V2HgO6 (C2/m)
functional: hybrid DFT (HSE06)
calculated min. direct gap: 3.30 eV

half-Heusler TiNiSn (F-43m)
functional: hybrid DFT (HSE06)
calculated min. direct gap: 1.59 eV